orthorhombic ScMn6Fe6 [Immm]; r2SCAN meta-GGA; field gradient Vzz (Sc) 0.55 ×10²¹ V/m²; field gradient's asymmetry (Sc) 0.91; quadrupole coupling size (Sc) 2.91 MHz; highest NQR line (Sc) 0.569 MHz
monoclinic CsRaNbS4 [P21/m]; r2SCAN+rVV10; field gradient Vzz (Nb) -4.02 ×10²¹ V/m²; field gradient's asymmetry (Nb) 0.53; quadrupole coupling size (Nb) 31.1 MHz; highest NQR line (Nb) 5.07 MHz
orthorhombic Zr2CoCu [Amm2]; r2SCAN meta-GGA; field gradient Vzz (Co) 4.82 ×10²¹ V/m²; field gradient's asymmetry (Co) 0.36; quadrupole coupling size (Co) 49.0 MHz; highest NQR line (Co) 10.4 MHz; field gradient Vzz (Cu) 5.41 ×10²¹ V/m²; field gradient's asymmetry (Cu) 0.03
tetragonal LaPd5Sn [P4/mmm]; r2SCAN meta-GGA; field gradient Vzz (La) -2.29 ×10²¹ V/m²; field gradient's asymmetry (La) 0.00; quadrupole coupling size (La) 11.4 MHz; highest NQR line (La) 2.45 MHz; field gradient Vzz (Sn) -2.65 ×10²¹ V/m²; field gradient's asymmetry (Sn) 0.00